DFT results

chalcopyrite CuBS2, -2.4% biaxial strain in the (001) plane | LDA | direction-averaged hole mass m_h (harmonic mean): 0.593 mₑ
InTe, 2D form | WC | computed minimum direct band gap: 1.345 eV
tetragonal CrMoO6 (P4/mmm) | PBE | total magnetic moment per atom: 0.03 μB/atom
hexagonal NbAl2 (P6/mmm) | PET-MAD-S 1.6 (machine-learned potential) | bulk modulus K: 143 GPa